Simulation summary

La5ZnSn3 (space group P63/mcm, hexagonal) was studied in r2SCAN, where its formation energy per atom equals -0.76 eV/atom.
Ca2Hg (space group Pnma, orthorhombic) was studied in r2SCAN, where its formation energy per atom equals -0.45 eV/atom. When it is measured, the formation enthalpy is -120 kJ/mol (298 K, Knudsen effusion mass spectrometry).
Sr3Au2In7 (space group R-3m, rhombohedral) was studied in r2SCAN, where its formation energy per atom equals -0.51 eV/atom.
PdCu2Zn (space group I-4m2, tetragonal) was studied in r2SCAN, where its formation energy per atom equals -0.25 eV/atom.
Within r2SCAN, Lu2Zr2O7 (space group C2/m, monoclinic) is found to have a formation energy per atom of -3.68 eV/atom.
Within r2SCAN, Ca2CuAu4Al3 (space group P-4m2) is found to have a formation energy per atom of -0.59 eV/atom.
Within r2SCAN, GdPdSn (space group Pnma) is found to have a formation energy per atom of -0.94 eV/atom.
Fr2CrS2 (space group Ibam, orthorhombic) was studied in r2SCAN+rVV10, where its formation energy per atom equals -1.11 eV/atom.
Within r2SCAN+rVV10, K2EuSiSe5 (space group P21/c, monoclinic) is found to have a formation energy per atom of -1.28 eV/atom.
Within r2SCAN, V2Ni3B2 (space group Cmmm, orthorhombic) is found to have a formation energy per atom of -0.45 eV/atom.
Within r2SCAN+U, TlCeMgCl6 (space group P-31c, trigonal) is found to have a formation energy per atom of -2.16 eV/atom.
Within r2SCAN, Rb2AmO4 (space group I4/mmm) is found to have a formation energy per atom of -2.12 eV/atom.
ScZr3Ir4 (space group Pmmm) was studied in r2SCAN, where its formation energy per atom equals -0.92 eV/atom.
Within r2SCAN+U, Ra2MnThO6 (space group Fm-3m) is found to have a formation energy per atom of -3.04 eV/atom.
Within r2SCAN, La7Co2Ag2 (space group Imm2) is found to have a formation energy per atom of -0.04 eV/atom.
C10H10Cl2CoN2O2 (space group C2/c) was studied in r2SCAN+rVV10, where its formation energy per atom equals -0.32 eV/atom.
Within r2SCAN, La2AgIn (space group Fm-3m, cubic) is found to have a formation energy per atom of -0.45 eV/atom.
Within r2SCAN, Tl3Sc(BO3)2 (space group P-3m1, trigonal) is found to have a formation energy per atom of -2.19 eV/atom.
Within r2SCAN+rVV10, KUTaS6 (space group P312, trigonal) is found to have a formation energy per atom of -1.26 eV/atom.
La4Co2Zn3 (space group P2/m, monoclinic) was studied in r2SCAN, where its formation energy per atom equals -0.18 eV/atom.
Within r2SCAN, Ba3PbO4 (space group C2/m) is found to have a formation energy per atom of -2.41 eV/atom.
Ti2O(PO4)2 (space group P-1) was studied in r2SCAN, where its formation energy per atom equals -2.81 eV/atom.
Within r2SCAN, Ag4TeO5 (space group C2/c, monoclinic) is found to have a formation energy per atom of -0.54 eV/atom.
Y12Ni6Sb (space group Im-3) was studied in r2SCAN, where its formation energy per atom equals -0.41 eV/atom.
NiN2S2 (space group C2/m, monoclinic) was studied in r2SCAN+rVV10, where its formation energy per atom equals -0.20 eV/atom.
Within r2SCAN+U, LiMnPuO6 (space group P-31c, trigonal) is found to have a formation energy per atom of -2.05 eV/atom.
Within r2SCAN, SrPt2Sn2 (space group P4/nmm) is found to have a formation energy per atom of -0.85 eV/atom.
GeP2S6 (space group R3, rhombohedral) was studied in r2SCAN+rVV10, where its formation energy per atom equals -0.26 eV/atom.
SrMoON2 (space group Pmc21) was studied in r2SCAN, where its formation energy per atom equals -1.44 eV/atom.
Tl2W3MoO12 (space group C2/m) was studied in r2SCAN+U, where its formation energy per atom equals -1.98 eV/atom.
TaNb2Te6 (space group C2/m, monoclinic) was studied in r2SCAN+rVV10, where its formation energy per atom equals -0.50 eV/atom.
Rb3Y2PuO6 (space group C2/m, monoclinic) was studied in r2SCAN+U, where its formation energy per atom equals -2.93 eV/atom.